BaCuSb [P-6m2] by r²SCAN+rVV10 => 5p-projected electron count per Sb site in the occupied bands 4.6, occupied Sb 5p band center relative to the Fermi level -2.71 eV
Tl3Fe2PaO6 [P-3m1] by r²SCAN+U => magnetic moment 0.00 μB per atom